First-principles data

| crystal | symmetry | case | theory | average DOS within approximately ±0.4 eV of the Fermi level [states/eV per atom] |
|---|---|---|---|---|
| Sc2CoSiGe | C2/m | Zr substituting for Sc (6-fold site), 1 in 12 | HISS | 0.376 |
| W2TiMoSi4 | Pmm2 | Zr at the W position (site 3 of 4), on 1 of 8 sublattice sites | DFT-r2SCAN | 0.454 |